We ran PET-OMat-S+D3(BJ) (machine-learned potential) on neutral Vac$_{Mo}$ in trigonal Mo1 S1 Se3 W1 (space group P3m1, #156) (vs. pure elements, 24 atoms/cell) and found that its E$_{form}$ is 5.47 eV. We ran MACE-MPA-0 (machine-learned potential) on neutral Cd$_{Hg}$ (site 2 of 2) in trigonal Cd1 Hg2 Te6 Zn3 (space group P3m1, #156) (vs. pure elements, 36 atoms/cell) and found that its E$_{form}$ is -0.61 eV. When neutral Vac$_{As}$ (site 6 of 6) in triclinic Al5 As6 In1 (space group P1, #1) (vs. pure elements, 24 atoms/cell) is calculated with DFT (PBEsol), the E$_{form}$ is 3.52 eV. We ran DFT (PBEsol) on neutral Vac$_{Si}$ (next to 1 Mo, 3 Nb, 9 Si and 1 Ti) in orthorhombic Mo1 Nb2 Si8 Ti1 (space group C222, #21) (vs. pure elements, 24 atoms/cell) and found that its E$_{form}$ is 2.05 eV. When neutral Hf$_{i}$ in tetragonal ordered Hf$_{0.75}$Zr$_{0.25}$O$_2$ (space group I$\bar{4}$2m, #121) (vs. pure elements, 24 atoms/cell) is calculated with revPBE (remark: doubtful: it includes the strain energy of another functional's geometry), the E$_{form}$ is 4.67 eV. When neutral H$_{i}$ in NiAs-type NiBi (Ni-rich limit, 32-atom supercell) is calculated with DFT (r2SCAN), the E$_{form}$ is 0.54 eV. We ran DFT (r2SCAN) on neutral Vac$_{O}$ in tetragonal O1 Si1 Zr1 (space group P4/nmm, #129) (vs. pure elements, 24 atoms/cell) and found that its E$_{form}$ is 5.58 eV. When neutral Vac$_{Ti}$ in rhombohedral C2 Si1 Ti1 (space group R3m, #160) (vs. pure elements, 28 atoms/cell) is calculated with DFT (PBE), the E$_{form}$ is 7.38 eV.